Calculated properties

* wurtzite AlN (P63mc), Mn on Al's site, charge -1, spin 5/2, about C3v symmetry, nucleus: Al with 4 N at 1.89 Å, 4.99 Å from the atom with the most spin: DD-PBE0 on HSE06 geometries (remark: the isotropic part lacks core polarization) ²⁷Al isotropic hyperfine coupling constant 1.33 MHz, axial part b of the aluminum-27 hyperfine interaction (A∥ = A_iso + 2b) 0.25 MHz